Simulation summary

HSE06 on r²SCAN geometries run on amorphous InGaZnO4 (cooled at 270 K/ps), In atom (bonded to 6 O at 2.13 to 2.24 Å), defect-free, quenched sample 4 (remark: such values missed their lab check, which had only other elements; a learned potential made the glass) finished: nuclear quadrupole interaction constant C_Q(¹¹⁵In) = -156 MHz
HSE06-D3(BJ)//r²SCAN+rVV10 run on a-SiO2 (4.1 OH/nm²), reaction O-H* + MoF6 → O-MoF5* + HF at a full inhibitor layer of bis(dimethylamino)dimethylsilane (bound by SiMe2(NMe2)2 + H* → SiC4H12N* + C2H7N; 2.1 per nm²), less one molecule per cell,, 1.45 nm² of surface per supercell (remark: not checked against measurements; one patch of a glass that a learned potential made; the reference layer relaxed to a lower form; the slab has a lower form) finished: transition-state energy relative to the separated reactants = 0.75 eV, final-state energy with products adsorbed, relative to reactants at infinite separation = -0.24 eV, ΔE_rxn (separated reactants → separated products) = 0.05 eV